First-principles data

In2CO (P3m1) by SevenNet-l3i5 (machine-learned potential) → lowest optical phonon at the zone centre (negative if imaginary) 83.76 cm⁻¹
Ga2Al2P3Cl3 (C2) by GGA-PBEsol → lowest optical phonon at the zone centre (negative if imaginary) 79.33 cm⁻¹
RuNiGe2 (P21) by MACE-MPA-0 (machine-learned potential) → lowest optical phonon at the zone centre (negative if imaginary) 98.55 cm⁻¹
La2CdSnO6 (P21/c) by MACE-MPA-0+D3(BJ) (machine-learned potential) → lowest optical phonon at the zone centre (negative if imaginary) 61.23 cm⁻¹